Crystal; Symmetry; Method; γ_surf [J/m^2]
Mg18LuLiSe16S4(001) surface; P4/m; r²SCAN+rVV10; 0.53
TlCsBr3(110) surface; Fm-3m; r²SCAN+rVV10; 0.20